First-principles data

Task: estimate the DFT (LDA) result for Sc-substituted m-phase HfO2 (P21/c) with a Sc cation fraction of 6.25% and a compensating O-vacancy fraction of 1.56% (on a (111) polar-phase template at +2% epitaxial strain, in its own energetically favored orientation, one Hf30Sc2O63 quasirandom configuration) (remark: not checked against measurements).
Answer: εr^S (static, mean) 18.2, static permittivity normal to the film at fixed strain, with its long axis at about 55° to the film's normal, its twofold axis at about 55° to the film's normal and the normal within its obtuse angle 18.7, mean electronic dielectric constant 5.10, lowest eigenvalue of the clamped static dielectric tensor 15.5, intermediate principal low-frequency dielectric constant at constant strain, ionic plus electronic 19.2 and ε_max^S (static, largest principal value) 20.0